orthorhombic Ag5 Pd6 Sb1 [Pmmm, orthorhombic], (113) facet by RPBE -> DFT-RPBE adsorption energy Ead of molecularly adsorbed O₂ -0.08 eV
Pd3Ag5 [Cmmm], (221) surface by RPBE -> DFT-RPBE adsorption energy Ead of molecularly adsorbed O₂ -0.31 eV
monoclinic Al1 Au2 Pd6 [C2/m, monoclinic], (310) facet by RPBE -> DFT-RPBE adsorption energy Ead of molecularly adsorbed O₂ -0.65 eV